RPBE//rev-vdW-DF2 predicts that COH on β-Mo2N(001) with both Mo and N atoms in the terminating layer (remark: the same calculation in rev-vdW-DF2 missed its lab check) has a formation energy (gas-phase references: CH4, H2O, H2) of 1.75 eV. HSE06 predicts that one excess H2O in molecular or dissociated (2 OH) form in a-InGaZnO (In/Ga/Zn = 5/1/3) (at a site beside a void where it rests at charge 0 as two hydroxyls, with O bonded to In at 2.09 Å, In at 2.21 Å, and O bonded to Zn at 2.06 Å, In at 2.16 Å, In at 2.45 Å, Fermi level at the conduction band minimum, against water vapour) (remark: a learned potential made the glass; not checked against measurements, and a related check on crystals missed; without dispersion; one site in one model; includes a lasting rearrangement of the glass) has a charged-state formation energy (q = 0) of -1.20 eV. r2SCAN predicts that interstitial O2 in amorphous In-Ga-O (In:Ga = 2:1) (at a site beside a void where it rests at charge 0 as a triplet O2 molecule, with O bonded to In at 2.46 Å, and O bonded to no metal, Fermi level at the conduction band minimum, against O2 gas) (remark: a learned potential made the glass; not checked against measurements, and a related check on crystals missed; without dispersion; one site in one model) has a charged-state formation energy (q = 0) of 1.91 eV, a charged-state formation energy (q = -1) of 0.81 eV and a charged-state formation energy (q = -2) of 0.23 eV. rev-vdW-DF2 predicts that Hf(HN(CH3)2)(N(CH3)2)3(NH2) adsorbed on Hf/N-terminated HfN(100) (remark: this method missed its lab check; the program warned about an electronic state) has a formation energy w.r.t. Hf(s) + CH4(g) + NH3(g) + H2(g) of 1.20 eV. rev-vdW-DF2 gives TiCp adsorbed on N/Ti-terminated TiN(100) (remark: this method missed its lab check) a formation energy with Ti(s), CH4(g) and H2(g) as reference states of 5.22 eV. HSE06 predicts that H_O (one H on an O site) in amorphous In-Ga-Zn oxide with In:Ga:Zn = 1:1:2 (mean over sites, Fermi level at the conduction band minimum, against ½O2 and ½H2) (remark: a learned potential made the glass; not checked against measurements; some of its traps are shallow in r2SCAN, and may ionise in a larger cell) has a charged-state formation energy (q = -1) of 4.31 eV. r2SCAN+rVV10//rev-vdW-DF2 gives adsorbed CH3N(C)CH2CCH on Ni(111) (remark: the same calculation in rev-vdW-DF2 missed its lab check) a formation energy (gas-phase references: CH4, NH3, H2) of 5.60 eV. optB88-vdW//rev-vdW-DF2 gives cyclo[CH(SiH2)CHCHCHCH] adsorbed on Si-terminated TaSi2(10-12) (remark: the same calculation in rev-vdW-DF2 missed its lab check) a formation energy (gas-phase references: SiH4, CH4, H2) of 4.10 eV. r2SCAN+rVV10//rev-vdW-DF2 gives PH adsorbate on Si-terminated RhSi(011) with the MnP structure (lattice axes b < a < c) (remark: the same calculation in rev-vdW-DF2 missed its lab check) an E_f (vs. PH3(g), H2(g)) of -1.01 eV. r2SCAN predicts that the O2 interstitial in melt-quenched amorphous InGaZnO4 (quench rate: 270 K/ps) (at a site beside a void where it rests at charge 0 as a triplet O2 molecule, with O bonded to no metal, and O bonded to no metal, Fermi level at the conduction band minimum, against O2 gas) (remark: a learned potential made the glass; not checked against measurements, and a related check on crystals missed; without dispersion; one site in one model; includes a lasting rearrangement of the glass) has a charged-state formation energy (q = -1) of 0.08 eV and a charged-state formation energy (q = -2) of -0.17 eV. rev-vdW-DF2 predicts that adsorbed CH2CCHC on Ru(0001) (remark: this method missed its lab check) has an E_f (vs. CH4(g), H2(g)) of 3.34 eV. r2SCAN+rVV10//rev-vdW-DF2 gives adsorbed CH3CH2CH2CH2 on Ir(111) (remark: the same calculation in rev-vdW-DF2 missed its lab check) an E_f (vs. CH4(g), H2(g)) of 1.90 eV. optB86b-vdW on r2SCAN geometries gives a neutral vacancy on the N sublattice in NbN (niobium nitride) [#187] (remark: not checked against measurements) a formation energy referenced to N2 of 4.63 eV. r2SCAN+rVV10//rev-vdW-DF2 gives Ni(CH3CH(CH3)NC(CH2)NCH(CH3)CH3)(iPr-amd) adsorbed on Ni/Si-terminated NiSi(111) (iPr-amd: N,N'-diisopropylacetamidinate) (remark: the same calculation in rev-vdW-DF2 missed its lab check; some starts fell apart, so it may be short-lived) a formation energy w.r.t. Ni(s) + CH4(g) + NH3(g) + H2(g) of 12.26 eV. r2SCAN+rVV10//rev-vdW-DF2 predicts that Al(CH3CH(CH2)CH3)2Cp adsorbed on Al/Sc-terminated Al3Sc(111) (remark: the same calculation in rev-vdW-DF2 missed its lab check) has a formation energy relative to gas-phase Al(CH3CH(CH2)CH3)2Cp of -1.59 eV and a formation energy with Al(s), CH4(g) and H2(g) as reference states of 10.67 eV. HSE06 gives N_O in amorphous In-Ga-Zn-O (In:Ga:Zn = 10:1:1) (at an O site originally bonded to Zn at 1.97 Å, In at 2.13 Å, Ga at 2.15 Å, In at 2.21 Å, Fermi level at the conduction band minimum, against ½N2 and ½O2) (remark: a learned potential made the glass; not checked against measurements, and a related check on crystals missed; one site in one model) a charged-state formation energy (q = +1) of 5.04 eV and a charged-state formation energy (q = -1) of 4.53 eV. r2SCAN+rVV10//rev-vdW-DF2 predicts that Mo(CO)3 adsorbed on Mo(110) precovered with 11.4 O per nm² (1.75 nm² cell) (remark: the same calculation in rev-vdW-DF2 missed its lab check on clean surfaces; the layer rearranges into a higher form than its reference, and a lower one may exist; the layer has a lower arrangement that the search missed) has a formation energy w.r.t. Mo(s) + CH4(g) + H2O(g) + H2(g) of 5.91 eV. optB88-vdW//rev-vdW-DF2 predicts that adsorbed CH3C(N)NC(CH)O on Cu(111) (remark: the same calculation in rev-vdW-DF2 missed its lab check) has a formation energy with CH4(g), H2O(g), NH3(g) and H2(g) as reference species of 6.83 eV. HSE06 (relaxed in HSE06) predicts that N_O in amorphous In-Ga-Zn-O (In:Ga:Zn = 3:1:2) (at an O site originally bonded to Zn at 1.93 Å, In at 2.17 Å, Zn at 2.22 Å, In at 2.26 Å, Fermi level at the conduction band minimum, against ½N2 and ½O2) (remark: a learned potential made the glass; not checked against measurements, and a related check on crystals missed; one site in one model) has a charged-state formation energy (q = +1) of 5.29 eV, a charged-state formation energy (q = 0) of 4.79 eV and a charged-state formation energy (q = -1) of 4.37 eV. rev-vdW-DF2 gives SiCl2CH2CHCH2 adsorbed on the Co/Si termination of CoSi2(110) (remark: this method missed its lab check) a formation energy with CH4(g), SiH4(g), HCl(g) and H2(g) as reference species of -0.84 eV. optB88-vdW//rev-vdW-DF2 predicts that CH2C(CH)C(CH2)CH2 adsorbed on the Al-terminated RuAl(100) surface (remark: the same calculation in rev-vdW-DF2 missed its lab check) has an E_f (vs. CH4(g), H2(g)) of 5.67 eV. rev-vdW-DF2 gives AlH(hfac) adsorbed on Al-terminated θ-CuAl2(001) (hfac: hexafluoroacetylacetonate) (remark: this method missed its lab check) a formation energy E_f with respect to solid aluminum and gaseous H2O, CH4, HF and H2 of 6.14 eV. HISS predicts that self-trapped holes (a peroxide at charge +2) in amorphous In-Ga-Zn oxide (In:Ga:Zn = 3:1:1) (on atoms within a few Å of an O site at the top of the valence band, originally bonded to Zn at 1.93 Å, In at 2.15 Å, In at 2.22 Å, In at 2.26 Å, Fermi level at the conduction band minimum, against the perfect film) (remark: a learned potential made the glass; not checked against measurements, and a related check on crystals missed; one site in one model) has a charged-state formation energy (q = +2) of 3.60 eV. r2SCAN predicts that interstitial H near the Si(001)/Si4O5N2 interface (1.3 Å into the Si from interface 1, bonded to 1 Si at charge +1, bonded to 1 Si at charge -1, Fermi level at the VBM of Si, against H2 molecules) (remark: one site in one model; includes a wider rearrangement of the stack; not converged with the cell's size; its depth differs with its charge; not checked against measurements) has a ΔH_f (q = -1) of 0.62 eV. r2SCAN predicts that F on O's site in amorphous In-Ga-Zn oxide (In:Ga:Zn = 3:2:1) (at an O site originally bonded to Ga at 1.98 Å, Ga at 2.11 Å, In at 2.12 Å, In at 2.19 Å, Fermi level at the conduction band minimum, against ½F2 and ½O2) (remark: a learned potential made the glass; not checked against measurements; one site in one model; in a larger cell the conduction band may take its electrons) has a charged-state formation energy (q = -1) of 1.06 eV. r2SCAN+rVV10//rev-vdW-DF2 gives MoF2 adsorbed on Si-terminated t-MoSi2(112) (remark: the same calculation in rev-vdW-DF2 missed its lab check; the surface itself rearranges; some starts fell apart, so it may be short-lived) a formation energy with Mo(s), HF(g) and H2(g) as reference states of -0.78 eV. r2SCAN+rVV10//rev-vdW-DF2 predicts that N(CH3)2 adsorbed on Ni-terminated δ-Ni2Si(100) (axes b < a < c) (remark: the same calculation in rev-vdW-DF2 missed its lab check) has a formation energy (gas-phase references: CH4, NH3, H2) of 1.08 eV. optB88-vdW//rev-vdW-DF2 gives SiHBr2 adsorbed on Si-terminated t-WSi2(112) (remark: the same calculation in rev-vdW-DF2 missed its lab check; some starts fell apart, so it may be short-lived) a formation energy (gas-phase references: HBr, SiH4, H2) of -2.81 eV. rev-vdW-DF2 predicts that cyclo[CH(O)CH2CH2CHCHCH] adsorbed on Rh(111) (remark: this method missed its lab check) has a formation energy (gas-phase references: H2O, CH4, H2) of 4.84 eV. HSE06 gives an O vacancy near the interface of Hf0.5Zr0.5O2/SiO2 on Si(001) (0.4 Å into the amorphous SiO2 from interface 3, the second interface of SiO2 with Hf0.5Zr0.5O2, at a site bonded to 1 Hf + 1 Si + 1 Zr, Fermi level at the VBM of Si, against O2 molecules) (remark: one site in one model; not converged with the cell's size; not checked against measurements) a ΔH_f (q = +2) of 5.85 eV and a ΔH_f (q = +1) of 6.72 eV. r2SCAN+rVV10//rev-vdW-DF2 predicts that Ta(C2H5)(CH3)3Cl adsorbed on the Al-terminated Al3Ta(110) surface (remark: the same calculation in rev-vdW-DF2 missed its lab check) has a formation energy w.r.t. Ta(s) + CH4(g) + HCl(g) + H2(g) of 2.05 eV. optB88-vdW//rev-vdW-DF2 gives adsorbed SiBr(CH3)2 on W(110) (remark: the same calculation in rev-vdW-DF2 missed its lab check; some starts fell apart, so it may be short-lived) a formation energy with CH4(g), SiH4(g), HBr(g) and H2(g) as reference species of 0.00 eV.